Computed values

compound, symmetry, theory, "Fröhlich parameter max(α_e, α_h) with r²SCAN phonons"
2H-CuScO2, P63/mmc, "r2SCAN's bands and phonons, by Fröhlich's formula", 3.4